## SiO2 on Si0.75Ge0.25(110) strained to Si, Si atom (bonded to 1 B at 2.07 Å, 2 Si at 2.35 to 2.36 Å and 1 Ge at 2.45 Å; bonded to the added B; 0.8 Å into the Si0.75Ge0.25 from the interface) at a Si dangling bond (backed by two O and one Si) with B in place of the Si (charge 0; 1.1 Å into the amorphous SiO2 from the interface) in a stack
HSE06 results
remark: one small model of the interface
ground-state IAO charge of Si: -0.03 e